DFT results

Calculations on the (01-11) surface of Gd2O2Se (P-3m1) with r2SCAN yield a surface energy of 0.68 J/m². Calculations on the (10-2) surface of La2Cu7Ga3 (P2/m) with r2SCAN yield a surface energy of 1.26 J/m². Calculations on SnSb2Te4 (R-3m) with vdW-DF3-opt2 yield a density of 6.39 g/cm³ and an energy above competing phases of 1 meV/atom. Experiment gives it a density of 6.493 g/cm³ (trigonal, calculated from lattice parameters). With r2SCAN, we obtain for La2Pd4Cu3 (Cmce) a phonon-limited resistivity at 300 K along the best direction in r2SCAN, with any correction for spin-orbit coupling of 38.57 μΩ cm.